{"compound": "amorphous ternary oxide containing indium and zinc in a mole ratio of 2 to 1", "system": "In atom (bonded to 6 O; 3.32 Å from the defect) at interstitial H (charge -1; as H on metal; nearest metals Zn at 1.7 Å, In at 1.9 Å, In at 2.7 Å, In at 3.1 Å and In at 3.2 Å)", "method": "DFT-r2SCAN", "remark": "such values missed their lab check, which had only other elements; a learned potential made the glass; usually not the lowest form at this charge", "nuclear quadrupole interaction constant C_Q(¹¹⁵In) [MHz]": 250, "EFG asymmetry parameter η": 0.71}
{"compound": "a-InGaZnO (In:Ga:Zn = 4:1:1)", "system": "In atom (with a share of the trapped electrons; neighbours O at 2.09, 2.18, 2.19 and 2.43 Å; nearest metal Zn at 2.64 Å; 1.78 Å from the defect) at an O vacancy with one H 3.6 Å away (charge -1; as H on metal; the missing O was bonded to 2 In, 1 Ga and 1 Zn; the metals nearest to the vacant site are Zn at 1.8 Å, In at 1.8 Å, Zn at 2.5 Å, In at 2.7 Å and In at 3.5 Å)", "method": "HSE06 on r2SCAN geometries", "remark": "such values missed their lab check, which had only other elements; a learned potential made the glass; it may ionize in a larger cell; metals trap two of the electrons, and in HSE06 such forms are almost never as stable as charge +1", "nuclear quadrupole interaction constant C_Q(¹¹⁵In) [MHz]": -274, "EFG asymmetry parameter η": 0.72}
{"compound": "amorphous InGaZnO4 of low density (4.75 g/cm³)", "system": "In atom (bonded to 5 O; to 6 O without the defect; 2.41 Å from the defect) at an O vacancy with one H 4.3 Å away (charge +1; as H on metal; the missing O was bonded to 2 In and 1 Ga; the metals nearest to the vacant site are Ga at 1.9 Å, In at 2.4 Å, In at 2.9 Å, Zn at 3.3 Å and Zn at 4.0 Å)", "method": "DFT-r2SCAN", "remark": "such values missed their lab check, which had only other elements; a learned potential made the glass", "nuclear quadrupole interaction constant C_Q(¹¹⁵In) [MHz]": 211, "EFG asymmetry parameter η": 0.29}
{"compound": "amorphous ternary oxide containing indium and zinc in a mole ratio of 5 to 1", "system": "In atom (bonded to 5 O at 2.08 to 2.20 Å), quenched structure 6, no defects", "method": "LAK on r2SCAN geometries", "remark": "such values missed their lab check, which had only other elements; a learned potential made the glass", "nuclear quadrupole interaction constant C_Q(¹¹⁵In) [MHz]": 219}
{"compound": "a-InGaZnO (In:Ga:Zn = 2:1:3)", "system": "In atom (bonded to 5 O and 1 H; to 6 O without the defect; 1.99 Å from the defect) at an O vacancy holding two H (charge +2; as one H on metal and a hydroxyl; the missing O was bonded to 2 In and 2 Zn; nearest metals In at 2.1 Å, In at 2.2 Å, Zn at 2.6 Å, Zn at 3.1 Å and Zn at 3.2 Å)", "method": "DFT-r2SCAN", "remark": "such values missed their lab check, which had only other elements; a learned potential made the glass", "nuclear quadrupole interaction constant C_Q(¹¹⁵In) [MHz]": -165, "EFG asymmetry parameter η": 0.60}
{"compound": "amorphous ternary oxide containing indium and zinc in a mole ratio of 1 to 1", "system": "In atom (bonded to 6 O; 3.35 Å from the defect) at interstitial H (charge -1; as a hydroxyl; nearest metals Zn at 2.4 Å, Zn at 2.5 Å, Zn at 2.6 Å, Zn at 2.8 Å and In at 3.3 Å)", "method": "HSE06 on r2SCAN geometries", "remark": "such values missed their lab check, which had only other elements; a learned potential made the glass; it may ionize in a larger cell; metals trap two of the electrons, and in HSE06 such forms are almost never as stable as charge +1", "nuclear quadrupole interaction constant C_Q(¹¹⁵In) [MHz]": -187}
{"compound": "a-InGaZnO (In:Ga:Zn = 2:3:1)", "system": "In atom (bonded to 5 O; to 6 O without the defect; 2.48 Å from the defect) at an O vacancy (charge 0; the missing O was bonded to 2 In and 2 Ga; nearest metals Ga at 1.6 Å, In at 1.8 Å, In at 2.5 Å, Ga at 2.8 Å and Zn at 2.9 Å)", "method": "DFT-r2SCAN", "remark": "such values missed their lab check, which had only other elements; a learned potential made the glass", "nuclear quadrupole interaction constant C_Q(¹¹⁵In) [MHz]": 262, "EFG asymmetry parameter η": 0.83}
{"compound": "amorphous ternary oxide containing indium and gallium in a mole ratio of 2 to 1", "system": "In atom (bonded to 5 O; 3.85 Å from the defect) at an O vacancy (charge +2; the missing O was bonded to 2 In and 1 Ga; nearest metals Ga at 2.0 Å, In at 2.2 Å, In at 2.6 Å, In at 3.0 Å and Ga at 3.4 Å)", "method": "LAK on r2SCAN geometries", "remark": "such values missed their lab check, which had only other elements; a learned potential made the glass", "nuclear quadrupole interaction constant C_Q(¹¹⁵In) [MHz]": -116}
{"compound": "amorphous In₂O₃", "system": "In atom (bonded to 5 O at 2.03 to 2.20 Å), quenched structure 7, no defects", "method": "LAK on r2SCAN geometries", "remark": "such values missed their lab check, which had only other elements; a learned potential made the glass", "nuclear quadrupole interaction constant C_Q(¹¹⁵In) [MHz]": 258}
{"compound": "amorphous ternary oxide containing indium and gallium in a mole ratio of 3 to 1", "system": "In atom (bonded to 6 O; 3.60 Å from the defect) at an O vacancy with one H 2.3 Å away (charge -1; as H on metal; the missing O was bonded to 4 In; the metals nearest to the vacant site are Ga at 1.6 Å, In at 2.2 Å, In at 2.3 Å, In at 2.6 Å and In at 3.7 Å)", "method": "LAK on r2SCAN geometries", "remark": "such values missed their lab check, which had only other elements; a learned potential made the glass; it may ionize in a larger cell; metals trap two of the electrons, and in HSE06 such forms are almost never as stable as charge +1", "nuclear quadrupole interaction constant C_Q(¹¹⁵In) [MHz]": 206}
{"compound": "amorphous ternary oxide containing indium and gallium in a mole ratio of 1 to 1", "system": "In atom (bonded to 5 O; 3.64 Å from the defect) at an O vacancy (charge +2; the missing O was bonded to 1 In and 2 Ga; nearest metals Ga at 1.9 Å, Ga at 2.1 Å, In at 2.4 Å, In at 3.4 Å and In at 3.6 Å)", "method": "HSE06 on r2SCAN geometries", "remark": "such values missed their lab check, which had only other elements; a learned potential made the glass", "nuclear quadrupole interaction constant C_Q(¹¹⁵In) [MHz]": 157}
{"compound": "amorphous In-Ga-Zn oxide (In:Ga:Zn = 3:2:1)", "system": "In atom (bonded to 6 O; 3.77 Å from the defect) at interstitial H (charge +1; as a hydroxyl; nearest metals Ga at 2.4 Å, In at 2.6 Å, Ga at 2.7 Å, Ga at 2.7 Å and In at 3.2 Å)", "method": "HSE06 on r2SCAN geometries", "remark": "such values missed their lab check, which had only other elements; a learned potential made the glass", "nuclear quadrupole interaction constant C_Q(¹¹⁵In) [MHz]": -276}
{"compound": "a-InGaZnO (In:Ga:Zn = 3:1:2)", "system": "In atom (bonded to 6 O; 2.61 Å from the defect) at interstitial H (charge -1; as a hydroxyl; nearest metals Ga at 2.4 Å, Ga at 2.5 Å, In at 2.6 Å, In at 2.7 Å and Zn at 3.2 Å)", "method": "HSE06 on r2SCAN geometries", "remark": "such values missed their lab check, which had only other elements; a learned potential made the glass; it may ionize in a larger cell; metals trap two of the electrons, and in HSE06 such forms are almost never as stable as charge +1", "nuclear quadrupole interaction constant C_Q(¹¹⁵In) [MHz]": -229}
{"compound": "a-InGaZnO (In:Ga:Zn = 1:1:2)", "system": "In atom (bonded to 6 O at 2.07 to 2.52 Å), quenched structure 8, no defects", "method": "r2SCAN with semicore states", "remark": "such values missed their lab check, which had only other elements; a learned potential made the glass", "nuclear quadrupole interaction constant C_Q(¹¹⁵In) [MHz]": 378}
{"compound": "amorphous ternary oxide containing indium and gallium in a mole ratio of 1 to 2", "system": "In atom (with a share of the trapped electrons; neighbours O at 2.12, 2.14, 2.14, 2.15 and 2.40 Å; nearest metal Ga at 2.68 Å; 2.22 Å from the defect) at an O vacancy (charge 0; the missing O was bonded to 1 In and 2 Ga; nearest metals Ga at 1.2 Å, In at 2.2 Å, Ga at 2.6 Å, Ga at 2.8 Å and Ga at 3.5 Å)", "method": "LAK on r2SCAN geometries", "remark": "such values missed their lab check, which had only other elements; a learned potential made the glass", "nuclear quadrupole interaction constant C_Q(¹¹⁵In) [MHz]": 197, "EFG asymmetry parameter η": 0.43}
{"compound": "amorphous In-Ga-Zn oxide (In:Ga:Zn = 10:1:1)", "system": "In atom (bonded to 5 O and 1 H; to 6 O without the defect; 2.10 Å from the defect) at an O vacancy holding two H (charge +2; as one H on metal and a hydroxyl; the missing O was bonded to 3 In and 1 Ga; nearest metals Ga at 1.8 Å, In at 2.2 Å, In at 2.5 Å, In at 2.8 Å and In at 3.6 Å)", "method": "LAK on r2SCAN geometries", "remark": "such values missed their lab check, which had only other elements; a learned potential made the glass; includes a lasting rearrangement of the glass", "nuclear quadrupole interaction constant C_Q(¹¹⁵In) [MHz]": -151}
{"compound": "a-InGaZnO (In:Ga:Zn = 1:4:1)", "system": "In atom (bonded to 6 O; 2.99 Å from the defect) at interstitial H (charge -1; as H on metal; nearest metals In at 1.9 Å, In at 2.1 Å, Ga at 2.8 Å, In at 3.0 Å and Ga at 3.0 Å)", "method": "LAK on r2SCAN geometries", "remark": "such values missed their lab check, which had only other elements; a learned potential made the glass; usually not the lowest form at this charge", "nuclear quadrupole interaction constant C_Q(¹¹⁵In) [MHz]": -178}
{"compound": "amorphous In-Ga-Zn oxide (In:Ga:Zn = 4:2:3)", "system": "In atom (with a share of the trapped electrons; neighbours O at 2.09, 2.10 and 2.15 Å; nearest metal In at 2.88 Å; 1.86 Å from the defect) at an O vacancy with one H 2.8 Å away (charge -1; as H on metal; the missing O was bonded to 3 In; the metals nearest to the vacant site are In at 1.9 Å, In at 2.0 Å, In at 2.5 Å, In at 3.1 Å and In at 3.2 Å)", "method": "LAK on r2SCAN geometries", "remark": "such values missed their lab check, which had only other elements; a learned potential made the glass; metals trap two of the electrons, and in HSE06 such forms are almost never as stable as charge +1", "nuclear quadrupole interaction constant C_Q(¹¹⁵In) [MHz]": -203, "EFG asymmetry parameter η": 0.60}
{"compound": "a-InGaZnO (In:Ga:Zn = 5:1:3)", "system": "In atom (bonded to 6 O at 2.11 to 2.30 Å), quenched structure 6, no defects", "method": "LAK on r2SCAN geometries", "remark": "such values missed their lab check, which had only other elements; a learned potential made the glass", "nuclear quadrupole interaction constant C_Q(¹¹⁵In) [MHz]": 170}
{"compound": "a-InGaZnO (In:Ga:Zn = 3:1:1)", "system": "In atom (bonded to 6 O; 3.59 Å from the defect) at an O vacancy holding one H (charge +1; as H on metal; the missing O was bonded to 2 In and 1 Ga; nearest metals Ga at 1.8 Å, In at 2.1 Å, In at 2.6 Å, In at 3.2 Å and In at 3.7 Å)", "method": "LAK on r2SCAN geometries", "remark": "such values missed their lab check, which had only other elements; a learned potential made the glass", "nuclear quadrupole interaction constant C_Q(¹¹⁵In) [MHz]": -78}
{"compound": "a-InGaZnO (In:Ga:Zn = 5:1:6)", "system": "In atom (bonded to 5 O; 3.44 Å from the defect) at interstitial H (charge +1; as a hydroxyl; nearest metals Zn at 2.4 Å, Ga at 2.6 Å, Zn at 2.6 Å, Zn at 2.7 Å and In at 2.8 Å)", "method": "DFT-r2SCAN", "remark": "such values missed their lab check, which had only other elements; a learned potential made the glass", "nuclear quadrupole interaction constant C_Q(¹¹⁵In) [MHz]": 135, "EFG asymmetry parameter η": 0.51}
{"compound": "a-InGaZnO (In:Ga:Zn = 2:1:2)", "system": "In atom (with a share of the trapped electrons; neighbours O at 2.06, 2.21 and 2.33 Å; nearest metal Ga at 2.70 Å; 2.45 Å from the defect) at interstitial H (charge -1; as a hydroxyl; nearest metals Zn at 2.3 Å, Zn at 2.4 Å, In at 2.4 Å, Zn at 2.5 Å and Ga at 3.3 Å)", "method": "DFT-r2SCAN", "remark": "such values missed their lab check, which had only other elements; a learned potential made the glass; it may ionize in a larger cell; metals trap two of the electrons, and in HSE06 such forms are almost never as stable as charge +1", "nuclear quadrupole interaction constant C_Q(¹¹⁵In) [MHz]": -381, "EFG asymmetry parameter η": 0.43}